DFT results

r2SCAN+rVV10 predicts that rhombohedral SrBaAsCl (space group #160) has a d$_{NN}$(Sr–As) of 3.08 angstrom, a d$_{NN}$(Ba–As) of 3.19 angstrom and a d$_{NN}$(Sr–Cl) of 3.25 angstrom.